{"compound": "SnHf2C MAX phase", "method": "r2SCAN", "bulk modulus B [GPa]": 147, "experiment": "bulk modulus = 169 GPa (MAX phase)"}
{"compound": "CuAg2AsO4", "space_group": "P1", "method": "r2SCAN", "bulk modulus B [GPa]": 77}
{"compound": "RhCo4Ta", "space_group": "F-43m", "method": "r2SCAN", "bulk modulus B [GPa]": 231}
{"compound": "Ir3Nb2Hf3", "space_group": "P63/mcm", "method": "r2SCAN", "bulk modulus B [GPa]": 205}
{"compound": "AlCo2La2", "space_group": "C2/c", "method": "r2SCAN", "bulk modulus B [GPa]": 61}
{"compound": "Ag6TeO6", "space_group": "R-3", "method": "r2SCAN", "bulk modulus B [GPa]": 69}
{"compound": "InYb2Ge2", "space_group": "P4/mbm", "method": "r2SCAN", "bulk modulus B [GPa]": 62}
{"compound": "Al6Pd5Ir", "space_group": "Immm", "method": "r2SCAN", "bulk modulus B [GPa]": 181}
{"compound": "CrCoS2", "space_group": "P-4m2", "method": "r2SCAN+rVV10", "bulk modulus B [GPa]": 35}
{"compound": "ZrScAgS4", "space_group": "Imma", "method": "r2SCAN", "bulk modulus B [GPa]": 75}
{"compound": "IrRh2Zr", "space_group": "P4/mmm", "method": "r2SCAN", "bulk modulus B [GPa]": 249}
{"compound": "rhombohedral alite (Ca3SiO5)", "method": "r2SCAN", "bulk modulus B [GPa]": 108}
{"compound": "La5Si2Bi", "space_group": "I4/mcm", "method": "r2SCAN", "bulk modulus B [GPa]": 50}
{"compound": "Ga3AuSr3Ge2", "space_group": "P-62m", "method": "r2SCAN", "bulk modulus B [GPa]": 54}
{"compound": "BaDy2CoO5", "space_group": "Immm", "method": "r2SCAN+U", "bulk modulus B [GPa]": 145}
{"compound": "VMgBaF7", "space_group": "P21/c", "method": "r2SCAN+U", "bulk modulus B [GPa]": 62}
{"compound": "FeBa3O5", "space_group": "Pnma", "method": "r2SCAN+U", "bulk modulus B [GPa]": 66}
{"compound": "TlPO3", "space_group": "P-421c", "method": "r2SCAN", "bulk modulus B [GPa]": 26}
{"compound": "AlNiON", "space_group": "P4/nmm", "method": "r2SCAN", "bulk modulus B [GPa]": 189}
{"compound": "Ga5AgSc3", "space_group": "P-62m", "method": "r2SCAN", "bulk modulus B [GPa]": 93}
{"compound": "Dy2S3", "space_group": "Pnma", "method": "r2SCAN", "bulk modulus B [GPa]": 86}
{"compound": "Bi2MnPtO8", "space_group": "Cmmm", "method": "r2SCAN", "bulk modulus B [GPa]": 175}
{"compound": "PdSb2O6", "space_group": "P-31m", "method": "r2SCAN", "bulk modulus B [GPa]": 140}
{"compound": "Pt5Pd2Zr", "space_group": "I4/mmm", "method": "r2SCAN", "bulk modulus B [GPa]": 224}